Computed values

At the r²SCAN+rVV10 level, the band of the O-H stretch of weakly hydrogen-bonded OH bonded to Al (the lower in wavenumber of 2 such; 6 modes per cell) on OH/H₂O-terminated AlN(0001) (3:1 ratio, all surface Al atoms capped) (cell area 1.0 nm²) (remark: the slab has an unscreened polarization field; noisy force constants) shows a Cartesian interatomic force constant along the bond of 47.4 eV/Å².